Calculated properties

LiSiBO4 (I-4) / r2SCAN / density 2.77 g/cm³ / energy above competing phases -8 meV/atom / cohesive energy 6.17 eV/atom
AgBiCr2O8 (I-4) / r2SCAN+rVV10 / density 6.20 g/cm³ / energy above competing phases -31 meV/atom / cohesive energy 4.58 eV/atom
LuCuAs2 (P4/nmm) / r2SCAN / density 8.99 g/cm³ / energy above competing phases 1 meV/atom / cohesive energy 4.33 eV/atom / states at Fermi level 0.18 per eV per atom
CsSbO3 (P-31c) / rev-vdW-DF2 / density 5.28 g/cm³ / energy above competing phases -13 meV/atom